DFT results

According to GGA-PBEsol, a neutral missing I atom in Rb$_{2}$PtI$_{6}$ (No. 225) (36-atom cell, from the pure elements) (remark: doubtful) has a formation energy E$_{f}$ of 1.10 eV. According to SCAN, a neutral Al vacancy (site 2 of 2) in MgAl3B8 (P6/mmm) (48-atom cell, from the pure elements) (remark: doubtful: it includes the strain energy of another functional's geometry) has a formation energy E$_{f}$ of -0.14 eV. According to PET-OMat-S (machine-learned potential), a neutral H interstitial in hexagonal diamond Si (No. 194) (36-atom cell, from the pure elements) has a formation energy E$_{f}$ of 1.30 eV. At the MACE-MPA-0 (machine-learned potential) level, a neutral missing Ge atom (site 1 of 2) in HfSnGe$_{2}$O$_{8}$ (No. 5) (24-atom cell, from the pure elements) shows a formation energy E$_{f}$ of 10.44 eV. At the optB86b-vdW level, a neutral F interstitial in wurtzite ZnS (P63mc) (36-atom cell, Zn-rich) (remark: doubtful: it includes the strain energy of another functional's geometry) shows a formation energy E$_{f}$ of -0.96 eV. At the GGA-PBEsol level, a neutral Sr antisite on the Ba site in BaSrPI (No. 160) (28-atom cell, from the pure elements) shows a formation energy E$_{f}$ of 0.03 eV. At the GGA-PBE level, a neutral missing Ti atom (site 2 of 2) in HfTi$_{3}$N$_{4}$ (No. 166) (32-atom cell, from the pure elements) shows a formation energy E$_{f}$ of 2.97 eV. At the GGA-PBEsol level, neutral antisite S on the Se sublattice (S(Se)) (site 2 of 4) in Pt3TeSSe4 (Cm, No. 8) (27-atom supercell, elemental reference states) shows a formation energy E$_{f}$ of -0.02 eV.